Calculated properties

With r2SCAN meta-GGA, we obtain for Ca3Pt3Ge [C2/m] a bulk modulus B of 74 GPa. With r2SCAN meta-GGA, we obtain for MnPdAu [Cm] a bulk modulus B of 142 GPa.